DFT results

According to r2SCAN, Mn5Ga2Si [C2/m, no. 12] has a max. atomic moment of 3.61 μ_B, a μ0M of 0.78 T, an absolute value of the spin polarization at EF of 52 % and an energy of the lowest non-ferromagnetic order relative to the ferromagnetic state of -95 meV per magnetic atom. At the G0W0 with spin-orbit coupling level, KSnBr2F [P2_1/m, no. 11] shows a computed E_gap of 4.7 eV.